Computed values

Crystal & Case & Method & Remark & Result \\
\hline
Ga-P bond oxidation in an aqueous medium with H₂O₂ as the oxidizing agent (GaP represented by a Ga(OH)₂(H₂O)-PH₂ cluster) & 4 extra explicit H2O, [etchant] = 1 M, multistep oxidation pathway & ωB97M-V/C-PCM//B3LYP-D4 & this method missed its lab check; probably too high, as this functional overestimates saddles with a long O-O bond; includes the metal's uptake of water; the metal may hold too few waters & free energy of transition state 3 relative to the isolated reactants, P-O bond forming while the Ga-P and O-O bonds break with H transfer, 25 °C 92.9 kJ mol⁻¹ \\
Si–N bond scission by N(CH₃)₄⁺/OH⁻ in water for the Si(NH₂)F₂-N(SiH₃)₂ cluster model of silicon nitride & associative reaction path, 1 M etchant as a preformed complex, 3 added explicit waters & LC-ωPBE-D3(BJ)/SMD//B3LYP-D4 & this method missed its lab check; in ωB97M-V/SMD it lies below a neighboring minimum, so is no barrier from that side & Gibbs free energy of TS3 (H transfer) relative to the separated reactants at 25 °C -10.9 kJ mol⁻¹ \\
Si-N bond breaking in silicon nitride (modeled by the cluster Si(NH₂)F₂-NHSiH₃) by an aqueous etchant of HF plus HCl & associative reaction path, 1 M etchant as a preformed complex, 3 added explicit waters & ωB97M-V/SMD//B3LYP-D4 & this method missed its lab check; in ωB97M-V/SMD it lies below a neighboring minimum, so is no barrier from that side & G(TS3, Si-O forming) − G(separated reactants) at 25 °C -53.5 kJ mol⁻¹ \\
the aqueous cleavage of the Si-N bond of Si(NH2)(OH)2-NHSiH3 (a cluster model of silicon nitride) by HF with HCl & 3 further explicit waters, etchant at 1 mol/L, its parts already together, associative path & PBE0-D3(BJ)/SMD//B3LYP-D4 & this method missed its lab check; no saddle was found, so a constrained structure stands in for it & free energy of the third transition state (Si-N bond breaking) with respect to the isolated reactants at 25 °C -56.3 kJ mol⁻¹ \\